1. a-InZnO (In:Zn = 5:1), In atom (bonded to 6 O; to 5 O without the defect; 3.84 Å from the defect) at an O vacancy holding one H (charge -1; as H on metal; the missing O was bonded to 3 In; nearest metals In at 1.7 Å, In at 2.0 Å, In at 2.3 Å, In at 2.9 Å and Zn at 3.4 Å): r²SCAN (remark: not checked against measurements; a learned potential made the glass; the structure isn't a minimum in HSE06; it may ionize in a larger cell; metals trap two of the electrons, and in HSE06 such forms are almost never as stable as charge +1; without the cell's charged background, about 0.2 eV higher per unit of positive charge; with the core hole its sign may differ) In 1s binding energy shift in the initial-state approximation, relative to the In mean in the pristine film -0.04 eV, initial-state ΔBE(In 1s) vs. the same atom without the defect -0.31 eV
2. amorphous In-Ga-Zn oxide (In:Ga:Zn = 1:2:1), In atom (bonded to 6 O; to 5 O without the defect; 3.80 Å from the defect) at interstitial H (charge -1; as a hydroxyl; nearest metals Zn at 2.3 Å, Zn at 2.4 Å, Zn at 2.6 Å, Ga at 2.8 Å and Ga at 3.5 Å): r²SCAN (remark: not checked against measurements; a learned potential made the glass; metals trap two of the electrons, and in HSE06 such forms are almost never as stable as charge +1; includes a lasting rearrangement of the glass; without the cell's charged background, about 0.2 eV higher per unit of positive charge; with the core hole its sign may differ) In 1s binding energy shift in the initial-state approximation, relative to the In mean in the pristine film -0.21 eV, initial-state ΔBE(In 1s) vs. the same atom without the defect -0.54 eV